Simulation summary

Formula & System & Theory & Remark & Result \\
\hline
clean (0001) surface of ruthenium & H2O adsorbed on a full inhibitor layer of (dimethylamino)trimethylsilane (bound by SiMe3(NMe2) → SiC5H14N* + ½ H2; 1.9 per nm²), 1.57 nm² cell & transition-state theory on optB88-vdW//r2SCAN+rVV10 & r2SCAN+rVV10 missed its lab check on layers' densities and losses & activation energy for molecular desorption from the Arrhenius equation at 250 °C 0.32 eV; 150 °C rate constant for desorption as the intact molecule, as log10(k/s⁻¹) 12.0; 250 °C rate constant for desorption as the intact molecule, as log10(k/s⁻¹) 12.8 \\
amorphous SiO₂ surface bearing 4.1 OH groups per nm² & HfI4 adsorbed on a full inhibitor layer of bis(dimethylamino)dimethylsilane (bound by SiMe2(NMe2)2 + H* → SiC4H12N* + C2H7N; 2.1 per nm²), less one molecule per cell,, 1.45 nm² cell & transition-state theory on ωB97M-V//r2SCAN+rVV10 & not checked against measurements; one patch of a glass that a learned potential made; the reference layer relaxed to a lower form; the slab has a lower form; with estimated vibrations & activation energy for molecular desorption from the Arrhenius equation at 250 °C 1.25 eV; 150 °C rate constant for desorption as the intact molecule, as log10(k/s⁻¹) 3.5; 250 °C rate constant for desorption as the intact molecule, as log10(k/s⁻¹) 6.3; 350 °C rate constant for desorption as the intact molecule, as log10(k/s⁻¹) 8.3 \\
clean (110) surface of tungsten & HfCl4 adsorbed on a full inhibitor layer of thiophene (bound by thiophene → C4H4S*; 2.7 per nm²), 1.48 nm² cell & transition-state theory on r2SCAN+rVV10 & not checked against measurements; with estimated vibrations & activation energy for molecular desorption from the Arrhenius equation at 250 °C 0.74 eV; log₁₀ of the Arrhenius prefactor for desorption of the intact molecule, in s⁻¹, at 250 °C 18.3; 150 °C rate constant for desorption as the intact molecule, as log10(k/s⁻¹) 9.5; 250 °C rate constant for desorption as the intact molecule, as log10(k/s⁻¹) 11.2; 350 °C rate constant for desorption as the intact molecule, as log10(k/s⁻¹) 12.3 \\
clean (110) surface of molybdenum & tetrakis(tert-butoxo)hafnium adsorbed, 1.54 nm² cell & transition-state theory on rev-vdW-DF2//r2SCAN+rVV10 & this method missed its lab check on desorption & activation energy for molecular desorption from the Arrhenius equation at 250 °C 2.67 eV; 150 °C rate constant for desorption as the intact molecule, as log10(k/s⁻¹) -8.0; 250 °C rate constant for desorption as the intact molecule, as log10(k/s⁻¹) -1.8; 350 °C rate constant for desorption as the intact molecule, as log10(k/s⁻¹) 2.3; 450 °C rate constant for desorption as the intact molecule, as log10(k/s⁻¹) 5.2 \\
bare TiN(100) & RuO4 adsorbed on a full inhibitor layer of pyrrole (bound by pyrrole → C4H4N* + ½ H2; 3.9 per nm²), 1.78 nm² cell & transition-state theory on r2SCAN+rVV10 & not checked against measurements; the inhibitors move aside, over an unknown barrier; with estimated vibrations & activation energy for molecular desorption from the Arrhenius equation at 250 °C 5.45 eV; log₁₀ of the Arrhenius prefactor for desorption of the intact molecule, in s⁻¹, at 250 °C 17.8; 150 °C rate constant for desorption as the intact molecule, as log10(k/s⁻¹) -47.2; 250 °C rate constant for desorption as the intact molecule, as log10(k/s⁻¹) -34.8; 350 °C rate constant for desorption as the intact molecule, as log10(k/s⁻¹) -26.3 \\
amorphous HfO2 with 6.7 OH per nm² & MoCl5 adsorbed on a full inhibitor layer of 3-hexyne (bound by hexyne + H* → C6H11*; 2.5 per nm²), less one molecule per cell,, 1.19 nm² cell & transition-state theory on r2SCAN+rVV10 & not checked against measurements; one patch of a glass that a learned potential made; with estimated vibrations & activation energy for molecular desorption from the Arrhenius equation at 400 °C 1.71 eV; log₁₀ of the Arrhenius prefactor for desorption of the intact molecule, in s⁻¹, at 400 °C 18.8; 250 °C rate constant for desorption as the intact molecule, as log10(k/s⁻¹) 2.3; 400 °C rate constant for desorption as the intact molecule, as log10(k/s⁻¹) 6.0; 550 °C rate constant for desorption as the intact molecule, as log10(k/s⁻¹) 8.3 \\
bare Cu(111) & methoxo(methyl)bis(methylcyclopentadienyl)hafnium adsorbed on a full inhibitor layer of 3-hexyne (bound by hexyne → C6H9* + ½ H2; 2.7 per nm²), 1.48 nm² cell & transition-state theory on optB88-vdW//r2SCAN+rVV10 & not checked against measurements; with estimated vibrations & activation energy for molecular desorption from the Arrhenius equation at 250 °C 0.80 eV; 150 °C rate constant for desorption as the intact molecule, as log10(k/s⁻¹) 9.3; 250 °C rate constant for desorption as the intact molecule, as log10(k/s⁻¹) 11.1; 350 °C rate constant for desorption as the intact molecule, as log10(k/s⁻¹) 12.3 \\
amorphous Si₃N₄ with surface densities of 4.3 NH₂ and 4.3 NH per nm² & (cyclopentadienyl)tris(dimethylamido)hafnium adsorbed on a full inhibitor layer of butylamine (bound by BuNH2 → C4H11N*; 1.7 per nm²), 1.16 nm² cell & transition-state theory on ωB97M-V//r2SCAN+rVV10 & not checked against measurements; one patch of a glass that a learned potential made; the slab has a lower form; with estimated vibrations & activation energy for molecular desorption from the Arrhenius equation at 250 °C 1.14 eV; 150 °C rate constant for desorption as the intact molecule, as log10(k/s⁻¹) 5.5; 250 °C rate constant for desorption as the intact molecule, as log10(k/s⁻¹) 8.2; 350 °C rate constant for desorption as the intact molecule, as log10(k/s⁻¹) 9.9 \\
amorphous Ta2O5 with 4.7 OH per nm² & MoCl5 adsorbed, 1.27 nm² cell & transition-state theory on optB88-vdW//r2SCAN+rVV10 & not checked against measurements; includes a surface proton's move; one patch of a glass that a learned potential made; the slab has a lower form & activation energy for molecular desorption from the Arrhenius equation at 250 °C 2.35 eV; 150 °C rate constant for desorption as the intact molecule, as log10(k/s⁻¹) -9.9; 250 °C rate constant for desorption as the intact molecule, as log10(k/s⁻¹) -4.6; 350 °C rate constant for desorption as the intact molecule, as log10(k/s⁻¹) -0.9; 450 °C rate constant for desorption as the intact molecule, as log10(k/s⁻¹) 1.7 \\
amorphous Al₂O₃ surface bearing 7.2 OH groups per nm² & chlorotrimethylsilane adsorbed, 1.11 nm² cell & transition-state theory on ωB97M-V//r2SCAN+rVV10 & not checked against measurements; one patch of a glass that a learned potential made; the slab has a lower form & activation energy for molecular desorption from the Arrhenius equation at 250 °C 0.64 eV; 150 °C rate constant for desorption as the intact molecule, as log10(k/s⁻¹) 8.8; 250 °C rate constant for desorption as the intact molecule, as log10(k/s⁻¹) 10.3; 350 °C rate constant for desorption as the intact molecule, as log10(k/s⁻¹) 11.3; 450 °C rate constant for desorption as the intact molecule, as log10(k/s⁻¹) 12.0 \\
amorphous TiO2 with 4.1 OH per nm² & tetrakis(dimethylamido)titanium adsorbed on a full inhibitor layer of butanethiol (bound by BuSH + OH* → C4H9S* + H2O; 2.7 per nm²), 1.46 nm² cell & transition-state theory on optB88-vdW//r2SCAN+rVV10 & not checked against measurements; one patch of a glass that a learned potential made; with estimated vibrations & activation energy for molecular desorption from the Arrhenius equation at 250 °C 1.51 eV; 150 °C rate constant for desorption as the intact molecule, as log10(k/s⁻¹) 6.3; 250 °C rate constant for desorption as the intact molecule, as log10(k/s⁻¹) 9.8; 350 °C rate constant for desorption as the intact molecule, as log10(k/s⁻¹) 12.1 \\
hydroxylated m-ZrO₂(1̄11) slab carrying 4.5 bridging OH per nm² & bis(ethylcyclopentadienyl)ruthenium adsorbed on a full inhibitor layer of 3-hexyne (bound by hexyne + H* → C6H11*; 3.0 per nm²), less one molecule per cell,, 1.33 nm² cell & transition-state theory on r2SCAN+rVV10 & not checked against measurements; the reference layer relaxed to a lower form; with estimated vibrations & activation energy for molecular desorption from the Arrhenius equation at 250 °C 0.68 eV; log₁₀ of the Arrhenius prefactor for desorption of the intact molecule, in s⁻¹, at 250 °C 18.2; 150 °C rate constant for desorption as the intact molecule, as log10(k/s⁻¹) 10.1; 250 °C rate constant for desorption as the intact molecule, as log10(k/s⁻¹) 11.7; 350 °C rate constant for desorption as the intact molecule, as log10(k/s⁻¹) 12.7 \\